monoclinic As1 Cd1 P1 Si1 (Cc, monoclinic)
functional: r2SCAN meta-GGA
directional harmonic mean hole mass ⟨1/mh*⟩⁻¹: 0.223 m_0

Na2Pb2S3 (C2/m)
functional: r2SCAN+SOC
directional harmonic mean hole mass ⟨1/mh*⟩⁻¹: 0.430 m_0